Computed values

| formula | theory | superconducting temperature by isotropic Eliashberg theory in r2SCAN [K] |
|---|---|---|
| hcp TcH | isotropic Eliashberg theory in r2SCAN | 0.7 |